Within PBEsol, the calcium copper tin oxide CaCuSnO4 in I4mm (under an applied pressure of 1.5 GPa) is found to have a lattice parameter a of 3.756 angstrom, a c-axis lattice parameter of 11.43 angstrom, a volumetric mass density of 5.896 g/cm³, a mean nearest-neighbour (NN) spacing of 2.038 angstrom, a shortest center-to-vertex distance in the O coordination polyhedron of 1.883 angstrom and a largest O–ligand distance in the first coordination shell of 2.293 angstrom.

Within PBE, the ruthenium cobalt palladium silicide RuCoPdSi6 in I4mm is found to have a lattice parameter a of 3.836 angstrom, a c-axis lattice parameter of 17.97 angstrom, a volumetric mass density of 5.462 g/cm³, a mean nearest-neighbour (NN) spacing of 2.383 angstrom, a shortest center-to-vertex distance in the Ru coordination polyhedron of 2.439 angstrom and a largest Ru–ligand distance in the first coordination shell of 2.472 angstrom.

Cd5STe4 in R3m (+1.6% uniaxial strain along [11-20]) was studied in PBEsol, where its lattice parameter a equals 4.493 angstrom, its c-axis lattice parameter equals 54.93 angstrom, its volumetric mass density equals 5.666 g/cm³, its mean nearest-neighbour (NN) spacing equals 2.724 angstrom, its shortest center-to-vertex distance in the Te coordination polyhedron equals 2.787 angstrom and its largest Te–ligand distance in the first coordination shell equals 2.814 angstrom.

A 2D form of cobalt fluoride CoF2 was studied in PBEsol (remark: doubtful), where its lattice parameter a equals 3.092 angstrom.

Within PBE+U, Eu2Ni2Sn in P4/mbm is found to have a lattice parameter a of 7.106 angstrom and a c-axis lattice parameter of 4.449 angstrom.

Within PBEsol, a 2D form of In8SSe5Te2 is found to have a lattice parameter a of 4.044 angstrom, a length of lattice vector b of 13.95 angstrom, a mean nearest-neighbour (NN) spacing of 2.638 angstrom and a thickness between the outermost atoms of 5.679 angstrom.

Within LDA, intermetallic MgSc7 in P-6m2 is found to have a lattice parameter a of 6.409 angstrom, a c-axis lattice parameter of 5.021 angstrom, a volumetric mass density of 3.151 g/cm³, a mean nearest-neighbour (NN) spacing of 3.113 angstrom, a shortest center-to-vertex distance in the Mg coordination polyhedron of 3.130 angstrom and a largest Mg–ligand distance in the first coordination shell of 3.205 angstrom.

the potassium scandium hafnium oxide KScHf2O6 in Amm2 (under an applied pressure of 10 GPa) was studied in r²SCAN, where its lattice parameter a equals 8.027 angstrom, its length of lattice vector b equals 5.564 angstrom, its c-axis lattice parameter equals 5.756 angstrom, its volumetric mass density equals 6.937 g/cm³ and its mean nearest-neighbour (NN) spacing equals 2.063 angstrom.

K4Mn2O5 in P21/c was studied in PBE+U, where its lattice parameter a equals 6.473 angstrom, its length of lattice vector b equals 6.194 angstrom, its c-axis lattice parameter equals 10.06 angstrom and its cell angle beta (conventional cell) equals 104.1 °.

intermetallic Au2AgSn in P-6m2 (-0.8% (0001) biaxial strain) was studied in r²SCAN, where its lattice parameter a equals 4.225 angstrom, its c-axis lattice parameter equals 5.607 angstrom, its volumetric mass density equals 11.89 g/cm³, its mean nearest-neighbour (NN) spacing equals 2.788 angstrom, its shortest center-to-vertex distance in the Sn coordination polyhedron equals 2.824 angstrom and its largest Sn–ligand distance in the first coordination shell equals 2.824 angstrom.

Within PBE+U, the cobalt chromium niobium oxide Co2Cr2Nb2O9 in Cc is found to have a lattice parameter a of 9.149 angstrom, a length of lattice vector b of 5.275 angstrom, a c-axis lattice parameter of 14.50 angstrom and a cell angle beta (conventional cell) of 91.90 °.

Within PBE, the titanium tantalum niobium nitride Ti3Ta2Nb2N7 in R3m is found to have a lattice parameter a of 3.059 angstrom, a c-axis lattice parameter of 53.37 angstrom, a volumetric mass density of 9.092 g/cm³, a mean nearest-neighbour (NN) spacing of 2.159 angstrom, a shortest center-to-vertex distance in the Nb coordination polyhedron of 2.198 angstrom and a largest Nb–ligand distance in the first coordination shell of 2.243 angstrom.

Within PBEsol, a 2D form of Ga4SSeTe2 (uniaxial ε = +1% along the shortest lattice translation) is found to have a lattice parameter a of 3.902 angstrom, a length of lattice vector b of 6.625 angstrom, a mean nearest-neighbour (NN) spacing of 2.459 angstrom, a thickness between the outermost atoms of 5.156 angstrom, a shortest center-to-vertex distance in the Te coordination polyhedron of 2.631 angstrom and a largest Te–ligand distance in the first coordination shell of 2.664 angstrom.

the hafnium zirconium titanium oxide HfZrTi2O8 in P-4m2 (-1.6% (110) biaxial strain) was studied in PBEsol, where its lattice parameter a equals 3.889 angstrom, its c-axis lattice parameter equals 9.926 angstrom, its volumetric mass density equals 5.462 g/cm³, its mean nearest-neighbour (NN) spacing equals 1.970 angstrom, its shortest center-to-vertex distance in the Ti coordination polyhedron equals 1.953 angstrom and its largest Ti–ligand distance in the first coordination shell equals 1.975 angstrom.

Within r²SCAN, the cobalt platinum ruthenium silicide CoPt2RuSi4 in Pm (under an applied pressure of 3 GPa) is found to have a lattice parameter a of 5.411 angstrom, a length of lattice vector b of 3.294 angstrom, a c-axis lattice parameter of 6.107 angstrom, a volumetric mass density of 10.11 g/cm³, a mean nearest-neighbour (NN) spacing of 2.340 angstrom and a shortest center-to-vertex distance in the Si coordination polyhedron of 2.282 angstrom.

Within PBE, GeSi5N8 in Pm is found to have a lattice parameter a of 7.721 angstrom, a length of lattice vector b of 2.956 angstrom, a c-axis lattice parameter of 7.745 angstrom, a volumetric mass density of 3.518 g/cm³, a mean nearest-neighbour (NN) spacing of 1.750 angstrom and a cell angle beta (conventional cell) of 119.8 °.